With MS-B86bl, we obtain for NbAu6Ni (space group P4/mmm) a magnetic moment per atom of 0.03 μB/atom.

With DFT-HSE06, we obtain for Ru2CoNi3(11-20) surface (space group P3m1) (slab thickness = 3.9 Å) (remark: doubtful: the cells may be in different spin or electronic states, so their differences needn't come from the stated change) a magnetic moment per atom of 1.09 μB/atom.

Calculations on InMnI3(110) surface (space group C2/m) (slab thickness = 8.5 Å) with DFT-PBEsol (remark: not the ground state) yield a magnetic moment per atom of 1.00 μB/atom.

Calculations on SrFeB(100) surface (space group P4/nmm) (slab thickness = 7.4 Å) with DFT-HSE06 yield a magnetic moment per atom of 0.77 μB/atom.

With DFT-r2SCAN, we obtain for Ru3Ir2Co (space group P-3m1) a magnetic moment per atom of 0.41 μB/atom.

With r2SCAN+rVV10, we obtain for MgCoO3(0001) surface (space group R-3) (slab thickness = 9.0 Å) a magnetic moment per atom of 0.20 μB/atom.

With EV93, we obtain for Ag2PdCoF6(110) surface (space group P-1) (slab thickness = 12.8 Å) a magnetic moment per atom of 0.30 μB/atom.

Calculations on NaTmS2 (space group R-3m) with DFT-HSE06 yield a magnetic moment per atom of 0.50 μB/atom.

Calculations on CoAuIn (space group Imma) with vdW-DF-cx yield a magnetic moment per atom of 0.30 μB/atom.

Calculations on ZrRuFeSn(110) surface (space group F-43m) (slab thickness = 8.9 Å) with DFT-PBEsol yield a magnetic moment per atom of 0.19 μB/atom.

With HSE12, we obtain for MnFe2Co8Ni(010) surface (space group Cmm2) (slab thickness = 15.7 Å) a magnetic moment per atom of 2.19 μB/atom.

With DFT-r2SCAN, we obtain for the (11-20) surface of BaOsF6 (space group R-3m) (7.5 Å film) a magnetic moment per atom of 0.25 μB/atom.